Computed values

At the PBEsol level, KRhSSe (R3m) shows a formation energy per atom of -0.77 eV atom⁻¹. At the PBEsol level, AgGaSc2 (P4/mmm) shows a formation energy per atom of -0.49 eV atom⁻¹.